Calculated properties

Compound  Space group  Case  Theory  Remark  Result
Si4GeSn3  R3m  -2% biaxial strain in the (0001) plane  r²SCAN  -  N(E) within ~0.2 eV of EF 0.188 states/eV per atom; E(ε) − E(0) 8.812 meV per atom; mean biaxial stress (tension positive) -2.881 GPa
Pt2Ta  Cmcm  uniaxial [100] strain of +1.5%  OFR2  -  N(E) within ~0.2 eV of EF 0.391 states/eV per atom; E(ε) − E(0) 3.861 meV per atom; axial stress under uniaxial loading (tensile positive) 5.130 GPa
InAu2Pd  Fm-3m  -  LDA (VWN)  -  N(E) within ~0.2 eV of EF 0.339 states/eV per atom; average Fermi velocity 11.27 10⁵ m/s
PdNbTa2  P4/mmm  -  r²SCAN  -  N(E) within ~0.2 eV of EF 0.896 states/eV per atom; average Fermi velocity 3.852 10⁵ m/s
CoRhTa  P6_3/mmc  +3% biaxial strain parallel to (0001), zero out-of-plane strain  GGA-PBEsol  -  N(E) within ~0.2 eV of EF 1.002 states/eV per atom; E(ε) − E(0) 47.28 meV per atom; mean biaxial stress (tension positive) 17.27 GPa
WNbSiC3  P3m1  -  GGA-PBEsol  -  N(E) within ~0.2 eV of EF 0.437 states/eV per atom; isotropic shear modulus μ (Hill approximation) 81.12 GPa; VRH Young's modulus 217.4 GPa; second-order elastic constant C11 371.5 GPa; second-order elastic constant C12 132.6 GPa; second-order elastic constant C13 150.8 GPa
GeTe  Cmcm  -  HSE06+D3(BJ)  -  N(E) within ~0.2 eV of EF 0.111 states/eV per atom
MoV2Te6  C2/m  uniaxial strain ∥ [010]: -2.25%, transverse dimensions constant  HISS  -  N(E) within ~0.2 eV of EF 0.207 states/eV per atom
Au2HfYGe2  P-3m1  -  WC  -  N(E) within ~0.2 eV of EF 0.569 states/eV per atom
AlNi4CuP  P4/mmm  -  rVV10  -  N(E) within ~0.2 eV of EF 0.517 states/eV per atom
CuNb3N  Pm-3m  same cell size and shape as Nb3AuN  HSE  -  N(E) within ~0.2 eV of EF 0.731 states/eV per atom
MoB  I4_1/amd  +1.6% biaxial strain parallel to (100), zero out-of-plane strain  GGA-PBEsol  -  N(E) within ~0.2 eV of EF 0.350 states/eV per atom; E(ε) − E(0) 12.19 meV per atom; mean biaxial stress (tension positive) 11.55 GPa
SnNb8  Fmmm  -  r²SCAN+D3(BJ)  -  N(E) within ~0.2 eV of EF 0.975 states/eV per atom
Al2CuAg3  P3m1  -  GGA-PBEsol  -  N(E) within ~0.2 eV of EF 0.270 states/eV per atom
Be2Ge2BiSb3  C2  same cell size and shape as Be2Si2BiSb3  rev-vdW-DF2  -  N(E) within ~0.2 eV of EF 0.035 states/eV per atom
TaW2Nb  F-43m  on the lattice of TaW2Mo  LDA  -  N(E) within ~0.2 eV of EF 0.590 states/eV per atom
ordered Hf0.5Ti1.5P  I4mm  -  r²SCAN  -  N(E) within ~0.2 eV of EF 0.502 states/eV per atom
Sn2CuAu2Co  Immm  -  TASK  not the ground state; doubtful: the run may have ended in a false, metastable or unconverged electronic or spin state  N(E) within ~0.2 eV of EF 0.550 states/eV per atom; near-EF spin polarization -51.86 %; maximum site-projected spin moment 1.669 μ_B
Ta3Mo  Immm  at a pressure of 8 GPa  MS0  -  N(E) within ~0.2 eV of EF 0.869 states/eV per atom; average Fermi velocity 5.177 10⁵ m/s
Mg2LaSi2  P4/mmm  -  SCAN+rVV10  -  N(E) within ~0.2 eV of EF 0.327 states/eV per atom
Zn2TiSi  P4/mmm  -1% equibiaxial strain in (001)  SOGGA  -  N(E) within ~0.2 eV of EF 0.306 states/eV per atom; average Fermi velocity 6.208 10⁵ m/s; E(ε) − E(0) 2.750 meV per atom; mean biaxial stress (tension positive) -3.003 GPa
Au2Mo3Ta  Amm2  -  r²SCAN  -  N(E) within ~0.2 eV of EF 0.667 states/eV per atom
Lu2BaAs2  I4/mmm  same cell size and shape as BaSc2As2  GGA-PBEsol  -  N(E) within ~0.2 eV of EF 0.858 states/eV per atom; Drude plasma energy ħω_p averaged over directions 3.355 eV; Drude ħω_p (ab-plane component) 2.920 eV; Drude plasma energy ħω_p along the c axis 4.089 eV; directionally averaged resistivity–mean free path product 16.68 10⁻¹⁶ Ω m²; basal-plane ρλ 19.22 10⁻¹⁶ Ω m²
MgLaZn2Ga  I-4m2  -  WC  -  N(E) within ~0.2 eV of EF 0.576 states/eV per atom